PBEsol+DMFT predicts that ZrNbSn in I4/mmm (+1% biaxial strain in the (110) plane) has a max. long-lived d moment (PM state) of 0.108 μB, a maximum equal-time d-shell moment of 1.731 μB and a quasiparticle mass enhancement of 1.063.